Simulation summary

Compound	Space group	Case	Functional	Remark	Result
SiHCl3 on Co/Si-terminated CoSi(100) with preadsorbed Cp (1.9 nm⁻²)	-	1.56 nm² surface supercell	RPBE//rev-vdW-DF2	the same calculation in rev-vdW-DF2 missed its lab check on clean surfaces; a pose with a barely broken bond is lower; an adsorbed state may be short-lived; it may split as it lands; the clean surface's cell may differ in width; it binds differently on the clean surface	change in adsorption energy from the clean surface (positive if weaker) 0.24 eV
cyclo[CCH2CH2CHCHCH2CH2CH] on O-covered Ir(211), θ(O) = 3.7 nm⁻²	-	1.09 nm² surface supercell	optB88-vdW//rev-vdW-DF2	the same calculation in rev-vdW-DF2 missed its lab check on clean surfaces	formation energy (against CH4(g) and H2(g)) 6.45 eV; change in adsorption energy from the clean surface (positive if weaker) 1.04 eV
shorted metal/AlN/metal structure ((0001)-oriented wurtzite film, Ru(0001) electrodes)	-	8 cation planes thick, hcp Ru strained to fit the film, abrupt single-domain model, with 2/3 N added for each outermost cation at its top interface	r²SCAN+rVV10	not checked against measurements; such voltages were far off in lab checks, mostly with the wrong sign	built-in voltage (top electron barrier minus bottom, at zero displacement field) -0.69 V
Ta(110) surface, no adsorbates or surface termination groups	-	reaction Br* + H* → HBr (ligand's removal by adsorbed hydrogen; following HBr → Br* + H*), surface cell area 1.23 nm²	r²SCAN+rVV10	-	zero-point correction to the reaction energy (to the separated products) -0.05 eV
aqueous reaction between HF and SiH3-Cl that breaks the Si–Cl bond	-	1 M etchant, 3 more waters treated explicitly, associative channel	ωB97M-V/SMD//B3LYP-D4	this method missed its lab check; no saddle was found, so a constrained structure stands in for it	electronic energy of the second transition state relative to the separated reactants (Si-Cl breaks) -30.9 kJ/mol
CdTe	-	(H_{i}–Cl_{Te}) defect complex, Cs-symmetric defect, net charge 0	r2SCAN	-	mean distance from H to 2 Cd neighbours (for the defect's H, 64-site cell, one k-point) 1.876 Å; mean distance from Cl to 2 Cd neighbours (for the defect's Cl, 64-site cell, one k-point) 2.622 Å; net spin moment 0 μB
fluorinated rutile SnO2 (110) facet with 9.3 × 10¹⁴ F atoms/cm²	-	ligand transfer F* + AlCl2(CH3) → Cl* + AlFCl(CH3), which hands Cl to a top Sn atom (originally bonded to 5 O and 1 F), surface unit cell of 1.29 nm²	r²SCAN+rVV10	sensitive to the slab's thickness	Cl-Sn distance at the transition state (a bond that the reaction forms) 2.41 Å; Al-F distance at the transition state (a bond that the reaction forms) 2.22 Å; Al-Cl distance at the transition state (a bond that the reaction breaks) 2.50 Å; F-Sn distance at the transition state (a bond that the reaction breaks) 1.97 Å; lower bound on the transition state's imaginary frequency 58 cm-1
gaseous HfF4(PMe3)	-	name: tetrafluoro(trimethylphosphine)hafnium	G0W0@ωB97X-D3(BJ)//ωB97X-D3(BJ)	not checked against measurements	binding energy of occupied level 1 (counted from the highest, with levels of like energy grouped) 10.2 eV; binding energy of occupied level 2 (counted from the highest, with levels of like energy grouped) 12.8 eV; binding energy of occupied level 3 (counted from the highest, with levels of like energy grouped) 13.8 eV; binding energy of occupied level 4 (counted from the highest, with levels of like energy grouped) 14.3 eV; binding energy of occupied level 5 (counted from the highest, with levels of like energy grouped) 14.6 eV; binding energy of occupied level 6 (counted from the highest, with levels of like energy grouped) 14.9 eV
m-HfO2 (-111) slab in vacuum (P21/c, 6 cation layers)	-	both faces carrying 2 H2O each, Y-doped (2 Y for Hf, 1 V_O) per 44 Å² cell, dopants in the outermost cation plane	LDA on r²SCAN+rVV10 geometries	the same calculation in r2SCAN+rVV10 missed its lab check; includes a lasting rearrangement of the host	segregation energy from the film's middle (negative if favorable) -0.868 eV per Y
Cu	No. 225	random distribution of Mn on the Cu sublattice, concentration of 2.9 per 100 lattice sites, magnetic moments initialized parallel	PBEsol	from only two cells	density of states at the Fermi level 0.34 states/(eV atom)
Nb adatom on free-standing single-layer hexagonal BN with an SW defect	-	deposited from above, final relaxed position	r²SCAN+rVV10	this method missed its lab check; the atom heals the defect	height above the sheet's mid-plane 1.79 Å
Ta4N5	No. 87	migration of the F interstitial, kick-out path with F replacing lattice N, fastest axis [001]	r²SCAN + harmonic transition-state theory	not checked against measurements; the barrier for three-dimensional diffusion is at rougher settings; one hop wasn't confirmed by a DFT saddle, so a barrier may be higher; most of the impurity would be trapped at vacancies, so a measured diffusivity would be lower	log10 of the diffusivity in m²/s (100 °C) -45.4; log10 of the diffusivity in m²/s (400 °C) -27.9; log10 of the diffusivity in m²/s (800 °C) -19.8; activation energy of diffusion (Arrhenius slope at 400 °C) 2.91 eV; log10 of the diffusion prefactor D0 in m²/s (400 °C) -6.1
TiC	No. 225	P bound to the Ti vacancy, P with 4 C neighbours, host C displaced off lattice sites, vacancy formation included, P from P2 gas, removed Ti referenced to the pure element	PBEsol on rescaled r²SCAN geometries	not checked against measurements	solution energy (without zero-point energy) 3.51 eV; solution energy (with zero-point energy from r2SCAN) 3.57 eV
monoclinic HfO2	P21/c	Ta on Hf's site next to Zr on Hf's site, charge 0, spin 1/2, about C1 symmetry, nucleus: Ta with 7 O at 2.01 to 2.23 Å, part of the defect and with the most spin	DD-PBE0 on HSE06 geometries	-	net spin on the atom (in its Voronoi cell) 0.673 electrons
hydroxylated α-phase Al2O3 (1-102) bearing 4.1/nm² terminal OH and 4.1/nm² bridging OH	-	ordered monolayer of the aminosilane C8H21NSi (O-H* + R-SiMe2(NMe2) → O-SiMe2R* + HNMe2, R = butyl), grafting density 2.05 molecules/nm², 1 per simulation cell	rev-vdW-DF2	not checked against measurements	reaction energy per molecule (from the uncoated surface and the gas, negative if favourable) -1.21 eV; reaction energy per area (from the uncoated surface and the gas, negative if favourable) -2.5 eV/nm²
conversion of adsorbed Rh(acac)3 into adsorbed Rh(acac)2 plus adsorbed acac on Rh(111) covered beforehand with 5.7 CO per nm²	-	1.57 nm² cell, acac: acetylacetonate	r²SCAN+rVV10//rev-vdW-DF2	the same calculation in rev-vdW-DF2 missed its lab check on clean surfaces' barriers; the saddle has no imaginary mode on a rigid slab; DFT didn't follow the whole path; the slab's lower magnetic state isn't used; the clean surface's value is doubtful	energy of the transition state less that on the clean surface, both relative to the gas 0.35 eV